mTASK run on CaCd2MgSe4 (space group P2/m) finished: directional harmonic mean hole mass ⟨1/mh*⟩⁻¹ = 0.521 mₑ
PBEsol run on ordered Zr0.5Ti0.5Si (space group P2_1/m) finished: incompressibility = 152 GPa
PBEsol run on ZrRhCuSn (space group F-43m) finished: frequency of the lowest Γ-point optical mode (negative values denote imaginary frequencies) = 98.89 cm⁻¹
PET-OMat-S (machine-learned potential) run on MnCo3Al2 (space group P4/mmm) finished: volume = 11.6 Å³ per atom
PBEsol+D3(BJ) run on InGa2N3 (space group I-4m2), +3% uniaxial strain along [001] finished: calculated electronic band gap = 0.60 eV
SevenNet-l3i5 (machine-learned potential) run on iridium dinitride (IrN2) (space group P2_1/c), under uniaxial strain of +2.4% in the [010] direction finished: frequency of the lowest Γ-point optical mode (negative values denote imaginary frequencies) = 117.8 cm⁻¹
PBEsol run on In4AlAs2Bi3 (space group Imm2) (remark: without LO-TO splitting) finished: ω_max(Γ) = 292 cm⁻¹
HSE06 run on calcium silicon nitride (CaSiN2) (space group I-42d) finished: calculated electronic band gap = 5.36 eV [lab value: CaSiN2 (orthorhombic, Pbca): optical gap = 4.16 eV (approximate value, diffuse reflection spectrum)]